Calculated properties

Cd$_4$Hg$_4$Te$_3$SSe$_4$ (R3m) / GGA-PBE / energy of mixing from CdHgSSe and CdHgTeSe in the R3m structure: 6.755 meV/atom